First-principles data

Task: estimate the r2SCAN with semicore states result for the 36 Zn atoms in amorphous Ga-Zn oxide (Ga:Zn = 1:1) (defect-free, quenched sample 8) (remark: such values missed their lab check; a learned potential made the glass).
Answer: mean absolute ⁶⁷Zn NQCC (C_Q) over all Zn nuclei 21.9 MHz, average absolute nuclear quadrupole coupling constant (C_Q) of ⁶⁷Zn for the 29 sites with 4-fold oxygen coordination 22.0 MHz and average absolute nuclear quadrupole coupling constant (C_Q) of ⁶⁷Zn for the 7 sites with 5-fold oxygen coordination 21.5 MHz

Task: estimate the r2SCAN result for an extra Mn atom in amorphous Si3N4 (charge +1, Fermi level at mid-gap, mean over cells' lowest sites) (remark: not checked against measurements; a learned potential made the glass; the guest binds to a flaw of the glass in some cells).
Answer: solution energy relative to bulk Mn 0.38 eV and dissolution energy with respect to a free Mn atom -2.85 eV

Task: estimate the HSE06 on r2SCAN+rVV10 geometries result for the polar Pca2₁ phase of HfO2 with 6.25 cat.% Sc and compensating vacancies on 1.56% of O sites ((111) epitaxial film, +2% biaxial strain, alloy modeled by one Hf30Sc2O63 SQS) (remark: not checked against measurements).
Answer: computed band gap Eg (counting any defect levels) 5.14 eV

Task: estimate the ωB97M-V//ωB97X-D3(BJ) result for the gas-phase dissociative electron attachment e⁻ + Ti(SiH3)(NMe2)3 → Ti(NMe2)3⁻ + SiH3 (remark: not checked against measurements; a ground state's spin is unsure).
Answer: thermodynamic energy threshold E_thr at 0 K 2.36 eV

Q: What does r2SCAN ΔSCF on r2SCAN+rVV10 geometries give for a surface Cu atom (bonded to 9 Cu, and to C of the adsorbate; 0.1 Å above the adsorbate-free surface's top heavy atom; one of 2 alike) beside intact adsorbed CF2 on bare (111)-oriented copper surface (surface coverage 1.14 nm⁻²) (remark: its lab check passed, but had no case like this)?
A: The Cu 2p3/2 BE (vs. EF, one-point calibration to experiment) is 932.96 eV, the Cu 2p3/2 relative binding energy (substrate line set to zero) is 0.16 eV, the initial-state part of BE(Cu 2p3/2) − BE(substrate Cu 2p3/2) is 0.41 eV and the core-hole screening contribution to the Cu 2p3/2 BE shift relative to the substrate signal is -0.25 eV.

Task: estimate the HISS result for the Cl_O defect in a-Ga-Zn-O (Ga/Zn = 2/1) (remark: a learned potential made the glass; not checked against measurements; some of its traps are shallow in r2SCAN, and may ionise in a larger cell).
Answer: standard deviation of the ε(+1/-1) transition level across defect sites 0.41 eV

Task: estimate the PBEsol result for W randomly substituted for Al in CuAl2 (copper dialuminide) in I4/mcm, #140 (concentration 4% on the aluminum sublattice, 2.9 per 100 sites overall).
Answer: crystal density 5.05 g/cm³ and relative volume difference from the pristine crystal with the same number of sites (uncertain by 0.5 percentage points or more) -0.9 %

Task: estimate the PBEsol ΔSCF on r2SCAN+rVV10 geometries result for an N atom (bonded to 2 C, and to Hf of the surface) of intact adsorbed pyridine on aminated monoclinic HfO2(001), with 3.8 bridging NH2 and 3.8 bridging OH per nm² (coverage 0.95 per nm²) (remark: its lab check passed, but had no case like this; the surface is metastable, as it has a lower form).
Answer: binding energy Eb of the nitrogen 1s level with respect to the vacuum level of the surface without adsorbates (calibrated to one measured line) 404.49 eV

Q: What does rev-vdW-DF2 give for the reaction CHCCHCC* → CCCHCC* + H* on Al/Co-terminated CoAl(110) precovered with 4.4 O per nm² (0.91 nm² cell) (remark: this method missed its lab check on clean surfaces' barriers; the layer rearranges into a lower form than its reference; counts from the reactant's rearranged layer)?
A: The barrier height from the adsorbed reactant to the transition state is 0.61 eV and the reverse barrier referenced to the products adsorbed separately is 0.98 eV.

Q: What does r2SCAN+rVV10 give for one Ar atom on free-standing graphene with a four-atom hole (one C and its three neighbours) (TS geometry for crossing the membrane)?
A: The highest harmonic vibrational frequency of the guest (sheet fixed) is 392 cm-1, the 2nd highest harmonic vibrational frequency of the guest (sheet fixed) is 388 cm-1 and the imaginary wavenumber of the unstable mode along the path with the membrane kept stationary is 191 cm-1.

Q: What does HSE06 give for the point defect Pd_Ti in rutile (titania) (charge +2, spin 1, about Cs symmetry, nucleus: O with 1 Pd at 1.95 Å and 2 Ti at 1.95 to 1.97 Å, 2.97 Å from the atom with the most spin, mean of 2 alike) (remark: a lower, rearranged state exists)?
A: The ¹⁷O hyperfine coupling (Axx + Ayy + Azz)/3 is 1.43 MHz, the ¹⁷O dipolar hyperfine coupling T (A∥ = a_iso + 2T) is 2.27 MHz, the ¹⁷O NQCC is -7.74 MHz, the ηQ is 0.43, the N↑ − N↓ in the atom's Voronoi cell is -0.005 electrons and the site-projected net spin of p character (PAW sphere) is -0.005 electrons.

Q: What does r2SCAN + one-dimensional multiphonon theory with HSE06 coupling give for Mg on In's site next to a vacancy of In in bixbyite In2O3 in Ia-3 (on the In site with 6 O neighbours at a mean 2.18 Å and the In site with 6 O neighbours at a mean 2.19 Å, net spin 3 μB at charge +1 and 2 μB at charge 0) (remark: the same atoms are lower as another defect; from an extrapolated curve; other routes probably dominate; such values missed their lab check badly, and real capture can be far faster)?
A: The direct multiphonon electron capture cross-section at 300 K, charge state +1 is 4.7e-20 cm².

Q: What does RPBE//rev-vdW-DF2 give for the reaction Ru(acac)2(CO)2* → Ru(acac)2(CO)* + CO* on Ru(10-15) precovered with 5.9 Al per nm² (1.69 nm² cell, acac: acetylacetonate)?
A: The barrier height from the adsorbed reactant to the transition state is 0.87 eV and the energy of the activated complex relative to the reactant in the gas phase is -0.56 eV.

Task: estimate the r2SCAN+rVV10//rev-vdW-DF2 result for *Si3H8 decomposition to *SiH3SiH2 + *SiH3 over the Si-terminated (10-12) facet of TaSi2 already covered by 7.9 Br adatoms per nm² (in-plane cell area 1.53 nm²) (remark: not checked against measurements; the surface itself rearranges; an adsorbed state may be short-lived; it may split as it lands; the layer has a lower arrangement that the search missed; may include a further rebuilding of the surface).
Answer: ΔE_rxn (species adsorbed separately) 1.53 eV

Q: What does HSE06-D3(BJ)//r2SCAN+rVV10 give for the reaction Al* + 3 F* + 2 Zn(C2H5)2(g) → Al vacancy + AlF(C2H5)2(g) + 2 ZnF(C2H5)(g) at a top Al atom (originally bonded to 5 F) on α-AlF3(11-20) (1.39 nm² cell) (remark: r2SCAN+rVV10 missed its lab check on which materials etch)?
A: The overall energy of reaction per atom etched is 5.22 eV.

Q: What does RPBE on r2SCAN geometries give for Be migration by the vacancy mechanism in TaN in P-6m2 (on N's site, paired with a vacancy of N) (remark: not checked against measurements; may not be converged with the cell's size)?
A: The solute–vacancy binding energy (positive = attractive) is 0.74 eV.